1. BaCaPt intermetallic (No. 129): PBEsol (remark: without LO-TO splitting) ω_max(Γ) 234 1/cm
2. rubidium yttrium thallium sulfide (RbY2TlS4) (No. 187): PBEsol (remark: without LO-TO splitting) ω_max(Γ) 305 1/cm